We ran LDA on ZnGa2SnAs4 [I-42m] (on the lattice of CdGa2SnAs4) and found that its calculated band gap Eg is 0.00 eV.
We ran HSE on Ru2Ni [P-3m1] (+2.4% biaxial strain in the (0001) plane) and found that its calculated band gap Eg is 0.00 eV.